Formula & Space group & Method & Remark & Hole mass (harmonic mean over directions) [m_e] \\
\hline
TiSn$_{3}$S$_{8}$ & R$\bar{3}$m & GLLB-SC & doubtful & 1.048 \\